Simulation summary

Task: estimate the DFT (PBEsol) result for cesium barium bromide (CsBaBr3) (space group I4/mcm, no. 140) (remark: without LO-TO splitting).
Answer: highest Γ-point phonon frequency 145 1/cm

Q: What does DFT (r2SCAN) give for beryllium silver titanium selenide (BeAg2TiSe4) (space group I-42m, no. 121) (remark: without LO-TO splitting)?
A: The highest Γ-point phonon frequency is 417 1/cm.

Task: estimate the CHGNet 0.3.0 (machine-learned potential) result for HgCu2SiS4 (space group Pc, no. 7) (+4.5% [001]/[010] shear strain) (remark: without LO-TO splitting).
Answer: highest Γ-point phonon frequency 379 1/cm

Task: estimate the hybrid DFT (HSE06) result for CaLiPb (space group I4/mmm) (remark: without LO-TO splitting).
Answer: highest Γ-point phonon frequency 347 1/cm

Q: What does hybrid DFT (HSE06) give for the Sr-Ag-Ga compound SrAg3Ga (space group I4mm, no. 107) (remark: without LO-TO splitting)?
A: The highest Γ-point phonon frequency is 184 1/cm.

Task: estimate the PET-OMat-S (machine-learned potential) result for zirconium zinc silicide (ZrZn2Si) (space group P4/mmm, no. 123) (remark: without LO-TO splitting).
Answer: highest Γ-point phonon frequency 302 1/cm

Q: What does hybrid DFT (HSE06) give for the Hf-Ta compound HfTa2 (space group P6/mmm, no. 191) (remark: without LO-TO splitting)?
A: The highest Γ-point phonon frequency is 157 1/cm.

Q: What does PET-OMat-S (machine-learned potential) give for TiMo7 (space group P4/mmm) (remark: without LO-TO splitting)?
A: The highest Γ-point phonon frequency is 285 1/cm.